| formula | case | functional | remark | shortest nonbonded O···Cl distance between adsorbate O and surface Cl [Å] | largest change in d(O–O) from the free to the adsorbed molecule [Å] |
|---|---|---|---|---|---|
| O2 adsorbed on GaN(0001), with three Cl for every four top Ga atoms | coverage 0.95 per nm², intact | r2SCAN+rVV10 | the slab has an unscreened polarization field | 3.38 | 0.001 |